Calculated properties

Mg3ZnZr4Bi4 (I4mm)
functional: LDA
remark: doubtful: it includes the strain energy of another functional's geometry
energy of mixing ΔE_mix (reference states: MgZrBi and ZnZrBi, both in space group P4/nmm): 10.15 meV per atom